Within HSE06 hybrid DFT, the Nb-W-Mo compound NbW2Mo4 (Fmmm, No. 69) (remark: doubtful: it includes the strain energy of another functional's geometry) is found to have a formation enthalpy of -0.03 eV/atom.
CaMgCo3O8 (calcium magnesium cobalt oxide) (Cm, No. 8) was studied in SevenNet-0 (machine-learned potential), where its mean atomic volume equals 10.8 Å^3/atom.
Within GGA-PBEsol, Zr substituting for V (site 1 of 4) in CaV4O10 (Pm) (1 in 8) is found to have an electronic density of states near the Fermi level (within about 0.4 eV) of 0.242 states/eV per atom, a spin polarization near the Fermi level of 9.91 %, a net spin magnetization integrated over the cell of 0.535 μ_B and a highest spin moment of any atom of 0.361 μ_B.
Within r2SCAN meta-GGA, neutral Mg on the In site in Mg-Rh-Pd-In compound Mg3Rh2PdIn3 (P-62m, No. 189) (vs. pure elements, 27 atoms/cell) is found to have an E_f of 0.09 eV.